DFT results

Calculations on N on O's site next to Ta on Hf's site in monoclinic HfO2 (P21/c) (on the O site with 4 Hf neighbours at a mean 2.20 Å, net spin 1 μB at charge -1 and 2 μB at charge -2) with DD-r2SCAN (remark: the pair isn't bound at some charges; such values missed their lab check) yield a relaxation energy (charge -1, from the geometry of charge -2) of 0.82 eV, a Huang Rhys factor (charge -1, from the geometry of charge -2) of 14, an effective phonon energy (charge -1, along the -1/-2 configuration coordinate) of 52 meV, a relaxation energy (charge -2, from the geometry of charge -1) of 0.74 eV, a Huang Rhys factor (charge -2, from the geometry of charge -1) of 13 and an effective phonon energy (charge -2, along the -1/-2 configuration coordinate) of 48 meV.
With hybrid DFT (HSE06), we obtain for Al on Si's site next to B on Si's site in diamond cubic Si (Fd-3m) (net spin 0 μB at charge 0 and 1 μB at charge -1) (remark: such values missed their lab check) a relaxation energy (charge 0, from the geometry of charge -1) of 0.04 eV, a Huang Rhys factor (charge 0, from the geometry of charge -1) of 1.7, an effective phonon energy (charge 0, along the 0/-1 configuration coordinate) of 26 meV, a relaxation energy (charge -1, from the geometry of charge 0) of 0.11 eV, a Huang Rhys factor (charge -1, from the geometry of charge 0) of 2.8 and an effective phonon energy (charge -1, along the 0/-1 configuration coordinate) of 40 meV.
With HISS, we obtain for the vacancy–lithium complex (V(O)–Li(Ga)) in monoclinic Ga2O3 (mean bond lengths 2.00 Å to the 6 O neighbours of the Ga site and 1.87 Å to the 3 Ga neighbours of the O site, net magnetization 1 μB at charge -1 and 0 μB at charge -2, metastable configuration of charge -1) (remark: one charge is never the lowest (negative U); such values missed their lab check) a relaxation energy (charge -1, from the geometry of charge -2) of 1.45 eV, a Huang Rhys factor (charge -1, from the geometry of charge -2) of 46, an effective phonon energy (charge -1, along the -1/-2 configuration coordinate) of 27 meV, a relaxation energy (charge -2, from the geometry of charge -1) of 1.62 eV, a Huang Rhys factor (charge -2, from the geometry of charge -1) of 43 and an effective phonon energy (charge -2, along the -1/-2 configuration coordinate) of 34 meV.
Calculations on the silicon–magnesium complex (Si(C)–Mg(Si)) in 4H-SiC (h site of Si, k site of C, net magnetization 2 μB in the +2 charge state and 1 μB in the +1 charge state, +2 charge state in a metastable structure) with DD-r2SCAN (remark: it has rearranged away from the named sites; one charge is never the lowest (negative U); such values missed their lab check) yield a relaxation energy (charge +2, from the geometry of charge +1) of 0.60 eV, a Huang Rhys factor (charge +2, from the geometry of charge +1) of 17, an effective phonon energy (charge +2, along the +2/+1 configuration coordinate) of 31 meV, a relaxation energy (charge +1, from the geometry of charge +2) of 0.77 eV, a Huang Rhys factor (charge +1, from the geometry of charge +2) of 20 and an effective phonon energy (charge +1, along the +2/+1 configuration coordinate) of 34 meV.